Computed values

Compound  Symmetry  Case  Method  Remark  Energy of substitution [eV]
Hf6N2O  P-31m  phosphorus-on-nitrogen substitution, 1 in 6  optB88-vdW  doubtful: it includes the strain energy of another functional's geometry  2.58
BaGePd3  Imma  silicon-on-germanium substitution, 1 in 6  r²SCAN  -  -0.30
As2GaIn3P2  R3m  antimony-on-arsenic substitution (site 3 of 4), 1 in 12  mBEEF  doubtful: it includes the strain energy of another functional's geometry  0.73
Ba2In2O5  C2/c  Pb substituting for In, 1 in 8  r²SCAN+rVV10  -  1.97